Simulation summary

Ca₂Pb (space group Pnma)
functional: r²SCAN
electron Fröhlich coupling constant: 0.393
stabilisation energy of the electron polaron: 6.7 meV
polaron effective mass m*_p (electron): 0.29 m_e
hole Fröhlich coupling constant: 0.382
hole polaron stabilization energy: 6.7 meV
hole-polaron mass m_pol: 0.20 m_e